Simulation summary

DFT-HSE06 gives the N_P–V_P pair in zinc-blende indium(III) phosphide (charge 0, spin 1/2, about C1 symmetry, nucleus: In with 1 N at 2.25 Å and 2 P at 2.64 Å, with the most spin) (remark: this charge is never the stable one; the isotropic part lacks core polarization) an isotropic hyperfine coupling constant a_iso for ¹¹⁵In of 3503 MHz and an anisotropic ¹¹⁵In hyperfine interaction constant b (A∥ = a + 2b) of 82.1 MHz.
rev-vdW-DF2 predicts that SiHCl2 adsorbed on Co/Si-terminated CoSi(100) precovered with 3.2 Me-amd per nm² (1.56 nm² cell, Me-amd: N,N'-dimethylacetamidinate) (remark: the layer has a lower arrangement that the search missed) has a total net Bader charge summed over the adsorbate atoms of -0.40 e, a work-function difference between the surface with and without the adsorbate of 0.55 eV and an upper end of the adsorbate's harmonic vibrational spectrum of 1996 cm⁻¹.
RPBE//r2SCAN+rVV10 predicts that the reaction OH* + phenol → OPh* + H2O (surface group's replacement) on hydroxylated hexagonal La2O3(0001) at a coverage of 10.0 OH per nm² (1.20 nm² slab cell) (remark: not checked against measurements; a barrierless path may exist; a higher saddle may lie on the way; the product isn't quite the equation's; the saddle covers only a later part of the step) has an energy barrier measured from an intermediate of 0.07 eV, an ETS relative to separated reactants of 0.00 eV and an effective energy barrier including the desorption step (largest climb from any state to any later state) of 0.07 eV.
harmonic transition-state theory on rev-vdW-DF2 predicts that the reaction MoH2Cp2* → MoHCp2* + H* on Si-terminated tetragonal MoSi2(112) precovered with 3.0 (Cp) per nm² (simulation cell of 1.65 nm² in the surface plane) (remark: this method missed its lab check on clean surfaces' barriers; the search may have missed a lower arrangement of the layer; any barrier to entering the layer is left out; may be too fast, as any rise to the separated fragments isn't counted) has a base-10 logarithm of the reaction probability per incident gas molecule at 300 °C, if not blocked by the layer of -3.6.
DFT-HSE06 gives the Mn_Ga–V_N pair in wurtzite gallium(III) nitride (P63mc, no. 186) (net magnetization 3 μB (q = +2), 4 μB (q = +1)) a (+/2+) thermodynamic transition level above the valence band edge of 0.63 eV and a (+/2+) thermodynamic transition level below the conduction band edge of 2.58 eV.
DFT-PBEsol predicts that the band of the twist of CH2 bonded to two C (mixed with the twist of CH2 bonded to C and Si; one mode per cell) at the reacting site before the step O-H* + O-Si(nPr)Cl2* → (O)2Si(nPr)Cl* + HCl (earlier: Si(nPr)Cl3 binds at O-H and loses Cl as HCl) on amorphous SiO2 slab bearing 4.1 OH per square nanometer of surface (lateral cell size 1.5 nm²) (remark: not checked against measurements; one small patch, and a learned potential made the glass; rough, from few k-points) has an integrated IR absorption intensity per cell, summed over both in-plane polarisations of 0.6 km/mol.
ωB97M(2) with measured sublimation enthalpies predicts that the reaction WO2Cl2(g) + 3/2 HCHO(g) → W(s) + 3/2 CO2(g) + 2 HCl(g) + 1/2 H2O(g) (remark: the same calculation in ωB97M-V missed its lab check) has an enthalpy of reaction at 298 K of 0.11 eV.
RPBE on rescaled r2SCAN geometries predicts that Ar trapped at a vacancy of N in ditantalum nitride (P-31m, no. 162) (vacancy-trapped Ar, energetically preferred among inequivalent N sites, 4 Ta and 2 N nearest neighbours, host Ta pushed off their lattice sites) (remark: not checked against measurements; the lowest interstitial has a host atom off its site, which may take a high barrier to reach; in the undisturbed crystal it would dissolve less, bind to vacancies more strongly and perhaps move faster) has a ZPE-uncorrected E_bind(Ar_i–vacancy) with attraction taken as positive of 1.15 eV and an Ar–vacancy binding energy (relative to interstitial Ar, positive for attraction, with r2SCAN ZPE correction) of 1.15 eV.
binary-encounter-Bethe (BEB) theory on G0W0 levels//ωB97X-D3(BJ) predicts that gaseous GaCl3(AsH3) (name: (arsine)trichlorogallium) (remark: not checked against measurements) has a total ionization cross section at an incident electron energy of 12 eV of 0.357 Å², a total ionization cross section at an incident electron energy of 15 eV of 2.78 Å², a total ionization cross section at an incident electron energy of 20 eV of 7.33 Å², a total ionization cross section at an incident electron energy of 30 eV of 13.1 Å², a total ionization cross section at an incident electron energy of 50 eV of 17.3 Å² and a total ionization cross section at an incident electron energy of 70 eV of 17.9 Å².
RPBE-D3//r2SCAN+rVV10 predicts that amorphous Al2O3 with 7.2 F per nm², with adsorbed WCl5 (0.90 intact molecules per nm²) (remark: not checked against measurements; partly dissociated, with a bond stretched by over 18%; one small patch, and a learned potential made the glass; the surface is metastable, as it has a lower form; a bond of the surface opens) has an adsorption energy (negative if bound) of -1.76 eV.
DFT-r2SCAN predicts that a Ga dangling bond (backed by three N) with Mg in place of the Ga near the interface of Si3N4 on the polar faces of GaN (0.6 Å into the GaN from interface 1, the Ga face, (0001), of GaN against Si3N4) (remark: one site in one model; a metastable level in HSE06; the defect moves or rebonds away from this site; the same calculation in HSE06 missed its lab check) has a trap energy ET − EV for the -1/-2 transition, with respect to the GaN valence band of 2.36 eV.
DFT-r2SCAN gives an O atom (neighbours Ga at 1.89 Å (which has 4 O), Ga at 1.97 Å (4 O), Ga at 2.02 Å (4 O); 2.01 Å from the defect) at an O vacancy (charge +1; the missing O was bonded to 3 Ga; nearest metals Ga at 1.9 Å, Ga at 2.2 Å, Ga at 3.1 Å, Ga at 3.1 Å and Ga at 3.2 Å) in amorphous Ga2O3 (a-Ga2O3) (remark: a learned potential made the glass; this form is never the stable one in HSE06) a local s spin magnetization inside the PAW sphere of 0.011 electrons and a p component of the local spin magnetization in the PAW sphere of 0.074 electrons.